First-principles data

Within DFT-HSE06, a Ni substitutional on Mo in 2H-MoS2 (remark: a charge may not be stable; less sure for a partly filled d or f shell; a lower state may be missing; this method missed its lab check) is found to have an E_c − ε(0/−) of 0.88 eV, an E_c − ε(−/2−) of 0.07 eV and an E_c − ε(2−/4−) of 0.05 eV.

Cl_O in amorphous Ga-Zn oxide (Ga:Zn = 2:1) (site-averaged) was studied in DD-PBE0 (remark: a learned potential made the glass; not checked against measurements; some of its traps are shallow in r2SCAN, and may ionise in a larger cell), where its E_c − ε(+/−) equals 0.38 eV.

N_O in amorphous In-Ga-Zn-O (In:Ga:Zn = 3:1:1) (original O-site coordination: 1 Zn + 2 In at 1.92, 2.06 and 2.08 Å, respectively) was studied in DD-PBE0 (remark: a learned potential made the glass; not checked against measurements, and a related check on crystals missed; one site in one model; includes a lasting rearrangement of the glass), where its E_c − ε(+/−) equals 0.79 eV and its ε(+/−) − E_v equals 2.14 eV.

Within HSE06 (relaxed in HSE06), self-trapped holes (a peroxide at charge +2) in amorphous In-Zn oxide (In:Zn = 5:1) (on atoms within a few Å of an O site at the top of the valence band, originally bonded to Zn at 1.94 Å, In at 2.08 Å, In at 2.11 Å, Zn at 2.18 Å) (remark: a learned potential made the glass; not checked against measurements, and a related check on crystals missed; one site in one model) is found to have an E_c − ε(2+/0) of 0.40 eV, an E_c − ε(2+/+) of -0.94 eV, an ε(2+/0) − E_v of 1.61 eV and an ε(2+/+) − E_v of 2.95 eV.

interstitial O in amorphous In2O3 (at a site where it rests at charge 0 as a peroxide ion, with O bonded to In at 2.12 Å, In at 2.20 Å, and O bonded to In at 2.17 Å, In at 2.21 Å) was studied in DFT-HSE06 (remark: a learned potential made the glass; not checked against measurements, and a related check on crystals missed; a single hole may be bound too weakly; one site in one model; includes a lasting rearrangement of the glass), where its E_c − ε(0/−) equals 0.25 eV, its E_c − ε(−/2−) equals 1.07 eV, its ε(0/−) − E_v equals 1.79 eV and its ε(−/2−) − E_v equals 0.97 eV.

Within DFT-HSE06, interstitial Cr in α-SnO in P4/nmm (remark: an unsure finite-size correction; a lower state may be missing; less sure for a partly filled d or f shell; this method missed its lab check) is found to have an E_c − ε(+/0) of 0.01 eV.

O_i in a-In-Ga-Zn-O (In:Ga:Zn = 2:1:2) (where the defect of charge 0 is a peroxide species, first O coordinated to Ga at 1.88 Å and In at 2.24 Å, second to In at 2.19 and 2.24 Å) was studied in HSE06 (relaxed in HSE06) (remark: a learned potential made the glass; not checked against measurements, and a related check on crystals missed; the RPA puts such levels lower in energy; one site in one model; includes a lasting rearrangement of the glass), where its E_c − ε(0/2−) equals 0.85 eV.

an O vacancy capturing one H in amorphous In-Ta-O (In:Ta = 5:1) (site-averaged) was studied in HISS (remark: a learned potential made the glass; not checked against measurements; single trapped electrons weren't searched, and may be lower in hybrids; at some sites another trap is over 1 eV lower), where its E_c − ε(+/−) equals -0.39 eV and its E_C − ε(+1/-1) after any downhill hop in each charge state equals -0.51 eV.

Within DFT-HSE06, interstitial oxygen in amorphous indium gallium oxide (In:Ga = 1:5) (site in which it sits as a peroxide ion with charge 0, the two O atoms having Ga neighbours at 1.87, 2.12 Å and at 1.89 Å respectively) (remark: a learned potential made the glass; not checked against measurements, and a related check on crystals missed; a single hole may be bound too weakly; one site in one model; includes a lasting rearrangement of the glass) is found to have an E_c − ε(0/−) of 1.31 eV, an E_c − ε(−/2−) of 1.82 eV, an ε(0/−) − E_v of 1.95 eV and an ε(−/2−) − E_v of 1.44 eV.

Within DFT-r2SCAN, chlorine substituting for oxygen in amorphous InGaZnO4 generated with a cooling rate of 270 K/ps (3-fold O site, pre-defect distances 1.82/1.84 Å to Ga and 2.31 Å to In) (remark: a learned potential made the glass; not checked against measurements; one site in one model; one of its charges may have a lower form; may include the glass's own relaxation; includes a lasting rearrangement of the glass) is found to have an E_c − ε(+/−) of -0.57 eV.